Simulation summary

| Formula | Space group | System | Method | Result |
|---|---|---|---|---|
| Li3Ni2F7 | Cmc21 | - | r²SCAN+U | electron effective mass along c 23 m₀; effective mass of electrons along the crystallographic a axis 25 m₀; electron effective mass along the b axis 36 m₀ |
| CoMn3O8 | P6_3mc | - | r²SCAN+U | μ_0M_s 0.79 T |
| LaPdSb3 | Pbcm | recoil-free γ-ray resonance absorption by antimony-121 | r²SCAN+rVV10 | ⟨δ⟩ relative to InSb -0.83 mm/s |
| Hf4NiN2 | Cmcm | - | r2SCAN | average volume per atom 14 Å³/atom |